Computed values

With r²SCAN, we obtain for SnSb2Te4 (space group C2/m, no. 12) (remark: doubtful: the cells may differ in a second way, such as a distortion that only some of them made, so their differences needn't come from the stated change) a near-Fermi-level density of states (DOS, window half-width ≈ 0.4 eV) of 0.344 states/eV per atom.

With PBE, we obtain for a (11-20)-oriented GaAlO3 surface (space group R3c, no. 161) (9.8 Å slab) a CBM depth below vacuum of 4.80 eV.

With RPBE, we obtain for MnNiGe (space group P63/mmc, no. 194) ((0001) biaxial strain ε∥ = -2%, ordered-cell indexing) a near-Fermi-level density of states (DOS, window half-width ≈ 0.4 eV) of 0.665 states/eV per atom, a spin polarization ratio near the Fermi energy of -17.73 % and a highest spin magnetic moment among all atomic sites of 2.842 μ_B.

Calculations on BAlAsSb (space group P3m1, no. 156) with PBEsol yield an enthalpy of formation of 0.36 eV atom⁻¹.

Calculations on PdNiGaAs (space group Pmn21, no. 31) with r²SCAN+rVV10 (remark: doubtful: it includes the strain energy of another functional's geometry) yield an enthalpy of formation of -0.41 eV atom⁻¹.

With PBE, we obtain for a neutral As-on-S antisite in Hf3As2S3 (space group P-62m) (24-atom cell) a near-Fermi-level density of states (DOS, window half-width ≈ 0.4 eV) of 0.232 states/eV per atom.

With vdW-DF2, we obtain for NiCdSn2 (space group P-3m1, no. 164) a volume of 25.4 Å³/atom.

Calculations on ordered Cd0.25Mg0.5Zn0.25S0.5Se0.5 (space group Cmm2, no. 35) with PBEsol yield a crystal density of 3.902 g/cc, a mean nearest-neighbour (NN) spacing of 2.426 Å, a cell length a of 8.143 Å, a unit-cell edge length b of 8.192 Å, a cell parameter along the c axis of 5.723 Å and a mean nearest-neighbour (NN) distance of zinc for a coordination number of 4 of 2.402 Å.

With MACE-MPA-0 (machine-learned potential), we obtain for In substituting for Ti (3-fold site) in NaBiTi2O6 (space group R3) (1 in 8) a substitution energy of 5.40 eV.

With PBEsol, we obtain for a (010)-oriented Zr2PtNi surface (space group Amm2, no. 38) (6.7 Å slab) a mean nearest-neighbour (NN) spacing of 2.602 Å, a geometric slab thickness excluding atomic radii of 4.970 Å and a shortest interatomic distance of 2.568 Å.

Calculations on a (0001)-oriented α-zirconium surface (space group P63/mmc, no. 194) (10.2 Å slab) with EAM (force field) yield a surface energy per unit area of 1.53 J/m². Experimentally, Zr (α (hcp), P63/mmc) has a mean surface energy of 1.9 J/m².

Calculations on HfSnO4 (space group Cmmm, no. 65) (+3% (001) epitaxial strain, {001} in tetragonal indexing) with PBEsol yield a calculated widest band gap in the vicinity of the Fermi level of 2.072 eV and a calculated occupied-unoccupied gap of 2.072 eV.

With PBE, we obtain for a neutral Mo vacancy in MoCrAl (space group I4mm) (27-atom cell) (remark: doubtful) a mean radial shift ⟨Δr⟩ of the defect's first neighbours (negative if inward) of -0.031 Å and a greatest distance moved by any host atom of 0.147 Å.

Calculations on ordered YAl0.5Ga0.5O3 (space group R-3, no. 148) with r²SCAN yield a calculated band gap Eg of 5.65 eV.

Calculations on O substituting for C (site 2 of 3) in Hf2Ta3C5 (space group R-3m) (20% O) with r²SCAN yield a near-Fermi-level density of states (DOS, window half-width ≈ 0.4 eV) of 0.343 states/eV per atom.

Calculations on a (10-10)-oriented CoAg surface (space group R-3m, no. 166) (5.4 Å slab) with PBEsol yield a surface energy per unit area of 1.40 J/m².

Calculations on a (110)-oriented Mo2Cr surface (space group I4/mmm, no. 139) (8.7 Å slab) with WC (remark: doubtful: it includes the strain energy of another functional's geometry) yield a surface energy per unit area of 3.06 J/m².

With PBE, we obtain for zinc-blende magnesium selenide (space group F-43m, no. 216) a volume of 26.9 Å³/atom.

With PBE, we obtain for the (110) surface of Li2PdGa (space group F-43m) (6.4 Å film) a near-Fermi-level density of states (DOS, window half-width ≈ 0.2 eV) of 0.498 states/eV per atom.

Calculations on a (110)-oriented TiHfCN surface (space group P4/mmm, no. 123) (4.4 Å slab) with PBE yield a mean nearest-neighbour (NN) spacing of 2.135 Å, a geometric slab thickness excluding atomic radii of 2.370 Å and a shortest interatomic distance of 2.130 Å.

With optB88-vdW, we obtain for a two-dimensional structure of ZrPtS2Se2 (space group Pm, no. 6) (2L) (remark: doubtful) an ionization energy of 5.19 eV.

Calculations on a (0001)-oriented MgCuO3 surface (space group R-3, no. 148) (13.7 Å slab) with r²SCAN yield a highest spin magnetic moment among all atomic sites of 0.831 μ_B.

With PBEsol, we obtain for a (001) slab of YNbO4 (yttrium orthoniobate) (space group P2/c, no. 13) (5.3 Å slab) a CBM depth below vacuum of 3.17 eV.

Calculations on a two-dimensional structure of MoTe2 (molybdenum(IV) telluride) with HSE06 yield an ionization energy of 5.24 eV.

Calculations on CaMg2CdN2I2 (space group Cmm2, no. 35) with PBEsol yield a crystal density of 4.127 g/cc, a mean nearest-neighbour (NN) spacing of 2.301 Å, a cell length a of 7.428 Å, a unit-cell edge length b of 7.912 Å, a cell parameter along the c axis of 6.612 Å and a mean nearest-neighbour (NN) distance of magnesium for a coordination number of 2 of 2.069 Å.

With r²SCAN, we obtain for C substituting for N (next to 3 Al and 1 Sc) in ScAl2N3 (space group P63mc, no. 186) (4.17% C doping) (remark: doubtful) a highest spin magnetic moment among all atomic sites of 0.429 μ_B.

Calculations on the neutral Al vacancy in ordered Ga0.5Al0.5P (space group P3m1, no. 156) (36-atom simulation cell) with PBE+D3(BJ) yield a total magnetic moment per cell of 1.074 μ_B and a highest spin magnetic moment among all atomic sites of 0.436 μ_B.

Calculations on a (11-20)-oriented AuAg3 surface (space group R-3m, no. 166) (8.6 Å slab) with PET-OMat-S (machine-learned potential) yield a surface energy per unit area of 0.84 J/m².

Calculations on a neutral Se vacancy (site 2 of 3) in ZrSe3 (space group P21/m) (32-atom cell) with PBE+D3(BJ) yield a near-Fermi-level density of states (DOS, window half-width ≈ 0.4 eV) of 0.115 states/eV per atom.

Calculations on the (010) surface of TiTaSi4 (space group P21/m) (7.1 Å film) with LDA yield an electron work function of 4.58 eV.

Calculations on a two-dimensional structure of FeNbSe4 (space group Cm, no. 8) (1L nanosheet) with MACE-MPA-0 (machine-learned potential) (remark: doubtful: it includes the strain energy of another functional's geometry) yield an enthalpy of formation of -0.50 eV atom⁻¹.

With PBE+D3(BJ), we obtain for a two-dimensional structure of NbSnSe2Te2 (space group P2/m, no. 10) (1L nanosheet) an electron work function of 5.12 eV.